We ran the mean of r2SCAN and BEEF-vdW on O/Pd(1 ML)/Pt(111) (1 L O₂ dosed at 450 K) (remark: a saddle wasn't confirmed) and found that its incremental adsorption energy per atom for the last O atoms is -1.26 eV and its average E_ads of O is -1.25 eV.